DFT results

Pd<sub>2</sub>RaP<sub>4</sub> (I4/mmm) by r2SCAN meta-GGA → net magnetic moment μ 0.0 μ_B/atom